{"compound": "PtBa3As", "space_group": "P2_1/c", "method": "r2SCAN+rVV10", "mean atomic volume [Å3/atom]": 35}
{"compound": "SnK2Te3", "space_group": "Cmce", "method": "r2SCAN+rVV10 shifted to the HSE06 gap", "refractive index at 589 nm for light polarized along a": 3.86, "b-axis refractive index at 589 nm": 3.61, "nc(589 nm)": 3.64}
{"compound": "MgSb", "space_group": "Pbca", "method": "DFT-HSE06", "theoretical direct band gap [eV]": 1.61, "theoretical band gap including spin-orbit coupling [eV]": 1.28, "theoretical smallest direct gap including spin–orbit coupling (SOC) [eV]": 1.54}
{"compound": "TaLiRb2Te4", "space_group": "Fddd", "method": "r2SCAN+rVV10", "formation energy relative to the convex hull [meV per atom]": 30, "cohesive energy [eV atom⁻¹]": 3.60, "mass density [g/cm3]": 4.74, "ΔHf (incl. SOC) [eV atom⁻¹]": -0.897}
{"compound": "RhZrB4", "space_group": "Pbam", "method": "DFT-r2SCAN", "unscreened Drude plasma energy [eV]": 3.15, "smallest principal value of unscreened ħω_p [eV]": 2.62, "lowest plasmon frequency [eV]": 20.98, "solar absorptivity of the opaque material [%]": 46, "luminous transmittance T_lum for a 10 nm thin film [%]": 26, "spectral width of the hyperbolic regime [eV]": 0.00}
{"compound": "Pd4Mg7Ca3", "space_group": "C2/m", "method": "DFT-r2SCAN", "theoretical band gap [eV]": 0.0}
{"compound": "CsK2Mn3P4O14Cl", "space_group": "P2/c", "method": "DFT-HSE06", "theoretical band gap [eV]": 5.1}
{"compound": "Ga12RhSc4", "space_group": "Im-3m", "method": "DFT-r2SCAN", "ε′(633 nm)": -2.5, "dielectric loss factor ε″ at 633 nm wavelength": 20}
{"compound": "VBiEuO5", "space_group": "P-1", "method": "DFT-r2SCAN", "DOS at EF with SOC [per eV per atom]": 0.67}
{"compound": "RuCoSr4O8", "space_group": "Cmmm", "method": "r2SCAN+U", "mean atomic volume [Å3/atom]": 14}
{"compound": "PtRh5Fe4", "space_group": "P4/mmm", "method": "DFT-r2SCAN", "resistivity × MFP, worst axis [×10⁻¹⁶ Ω m²]": 31.8, "charge-current spin polarization Pj [%]": 52}
{"compound": "Zr2Zn2In", "space_group": "P4/mbm", "method": "DFT-r2SCAN", "formation energy from the elements [eV atom⁻¹]": -0.4}
{"compound": "MnPbCaSe3", "space_group": "Cmcm", "method": "r2SCAN+rVV10", "minimum manganese–selenium bond distance d_min [Å]": 2.49, "minimum calcium–selenium bond distance d_min [Å]": 2.95, "minimum lead–selenium bond distance d_min [Å]": 3.11}
{"compound": "iridium", "space_group": "P4_2/mnm", "method": "DFT-r2SCAN", "g(EF) [per eV per atom]": 1.20}
{"compound": "In3Au4AgBa2", "space_group": "P-4m2", "method": "DFT-r2SCAN", "CIE L*": 85, "CIELAB a*": -1, "CIELAB yellow-blue coordinate b*": 4, "C* value in CIELAB color space": 4}
{"compound": "Ni3Fe4Si", "space_group": "Immm", "method": "DFT-r2SCAN", "Drude plasma energy ħΩ_p [eV]": 5.09, "root mean square (RMS) electron velocity on the Fermi surface [×10⁵ m/s]": 4.44, "bulk resistivity × electron mean free path [×10⁻¹⁶ Ω m²]": 11.8, "minimum plasma energy ħω_p [eV]": 4.52, "Drude plasma energy (maximum over directions) [eV]": 5.70, "product of bulk resistivity and mean free path (ρ0λ) along the optimal axis [×10⁻¹⁶ Ω m²]": 9.03}